DFT results

Calculations on lanthanum titanium silicide (LaTiSi₂) (space group Pmn2₁, No. 31) with PET-MAD-S 1.6 (machine-learned potential) yield an E_form of -0.7 eV per atom. Calculations on a two-dimensional crystal of tin monoxide (space group Pmn2₁, No. 31) (1L) with MACE-MPA-0 (machine-learned potential) (remark: doubtful: it includes the strain energy of another functional's geometry) yield an E_form of -1.3 eV per atom. Calculations on a two-dimensional crystal of Y₂C₂IBr with PBEsol yield an E_form of -1.1 eV per atom. Calculations on Pd2Si (space group P-62m) with PBE (remark: doubtful: it includes the strain energy of another functional's geometry) yield an E_form of -0.7 eV per atom. When it is measured, the formation enthalpy is -240.2 kJ/mol, or -0.8297 eV/atom. Calculations on a two-dimensional crystal of WSSe (space group R3m, No. 160) (1L) with PBE+D3(BJ) yield an E_form of -0.6 eV per atom. With vdW-DF-cx, we obtain for magnesium cadmium mercury selenide (Mg₂Cd₂HgSe₅) (space group C2, No. 5) (remark: doubtful: it includes the strain energy of another functional's geometry) an E_form of -0.8 eV per atom. With PBEsol+D3(BJ), we obtain for cesium magnesium bromide (space group R3̄m, No. 166) an E_form of -2.1 eV per atom. Calculations on hafnium zirconium carbide (Hf₂ZrC₃) (space group P3̄m1, No. 164) with PBEsol yield an E_form of -1.0 eV per atom.